First-principles data

[PET-OMat-S+D3(BJ) (machine-learned potential)] ordered In0.5Ga0.375Al0.125As (Pm, no. 6), neutral As monovacancy (site 7 of 8), 32 atoms per supercell, pure elements as reference: defect formation enthalpy ΔH_f = 2.3 eV
[MACE-MPA-0 (machine-learned potential)] ordered SrMgSi0.5Ge0.5 (P4mm, no. 99), neutral Mg monovacancy, 24 atoms per supercell, pure elements as reference: defect formation enthalpy ΔH_f = 1.6 eV
[PET-MAD-S 1.6 (machine-learned potential)] Ge4S2SeTe (R3m), neutral Ge-on-S antisite (site 1 of 2), 32-atom cell, from the pure elements: defect formation enthalpy ΔH_f = 1.6 eV
[LDA] BiLi2SbTe4 (P2/m, no. 10), neutral F interstitial, 32 atoms per supercell, pure elements as reference (remark: doubtful: it includes the strain energy of another functional's geometry): defect formation enthalpy ΔH_f = -2.7 eV
[AM05] M-carbon (C), neutral Li interstitial, 32 atoms per supercell, pure elements as reference (remark: doubtful: it includes the strain energy of another functional's geometry): defect formation enthalpy ΔH_f = 4.8 eV
[optPBE-vdW] W4V9 (R-3m, no. 166), neutral W monovacancy (15-fold site), 52-atom simulation cell, V-rich chemical potentials (remark: doubtful: it includes the strain energy of another functional's geometry): defect formation enthalpy ΔH_f = 4.4 eV
[LDA] BiMoTi2 (P4/mmm, no. 123), neutral Ti antisite on the Mo site, 32 atoms per supercell, pure elements as reference (remark: doubtful: it includes the strain energy of another functional's geometry): defect formation enthalpy ΔH_f = -0.3 eV
[HSE06] GaBiO3 (Pmc2_1, no. 26), neutral O monovacancy (site 1 of 3), 30 atoms per supercell, pure elements as reference: defect formation enthalpy ΔH_f = 4.3 eV
[HSE06] ordered Cd0.4Zn0.6S0.4Se0.6 (Imm2, no. 44), neutral S antisite on the Se site (next to 4 Zn), 30 atoms per supercell, pure elements as reference (remark: doubtful: it includes the strain energy of another functional's geometry): defect formation enthalpy ΔH_f = -0.1 eV
[r2SCAN+SOC] ordered Zr3In0.5Al0.5 (Pm-3, no. 200), neutral Al monovacancy, 32 atoms per supercell, pure elements as reference: defect formation enthalpy ΔH_f = 3.8 eV
[r2SCAN+D3(BJ)-ATM] Zn2Cu2Mg3P4 (P-3m1, no. 164), neutral P monovacancy (7-fold site), 33 atoms per supercell, pure elements as reference: defect formation enthalpy ΔH_f = 2.6 eV
[PET-OMat-S+D3(BJ) (machine-learned potential)] Bi2RuLiO6 (R3, no. 146), neutral Bi monovacancy (site 1 of 2), 30 atoms per supercell, pure elements as reference (remark: not the ground state): defect formation enthalpy ΔH_f = 4.3 eV
[MACE-MPA-0 (machine-learned potential)] GaPd9Ta2 (P4/mmm, no. 123), neutral Pd monovacancy (site 3 of 4), 24 atoms per supercell, pure elements as reference: defect formation enthalpy ΔH_f = 2.4 eV
[HSE06] Hf2ZnC (P21/m), neutral Zn vacancy, 32-atom cell, from the pure elements (remark: doubtful: it includes the strain energy of another functional's geometry): defect formation enthalpy ΔH_f = 2.2 eV
[HSE06] ordered Sn0.0625Ge0.0625Si0.875 (Cm, no. 8), neutral Si monovacancy (site 13 of 14), 48 atoms per supercell, pure elements as reference (remark: doubtful: it includes the strain energy of another functional's geometry): defect formation enthalpy ΔH_f = 4.0 eV
[PBEsol] HfScSb (P4/nmm, no. 129), neutral Sb antisite on the Sc site, 24 atoms per supercell, pure elements as reference: defect formation enthalpy ΔH_f = 2.7 eV